β-Ga2O3 in C2/m, lanthanum dopant on a gallium site, octahedral Ga site, neutral; DFT (r2SCAN); interatomic distance r between La and its 5th–6th closest O atoms: 2.45 Å; radial spring constant between lanthanum and the 5th to 6th closest oxygen atoms: 3.5 eV/Å²
alpha-Al2O3 in R-3c, lanthanum dopant on an aluminum site, neutral, La relaxed off the site; hybrid DFT (HSE06); length of each of the 3 shortest La–O contacts, counting neighbors of La and of its unrelaxed position: 2.13 Å; longitudinal force constant between La and each of the 3 nearest O atoms neighboring it or its starting site: 15.5 eV/Å²; distance r(La–O) to the 4th–6th closest O (counting the neighbours of La and those of its starting position): 2.47 Å; La–O stretching force constant for the 4th to 6th nearest O among the neighbors of La and of its initial site: 2.7 eV/Å²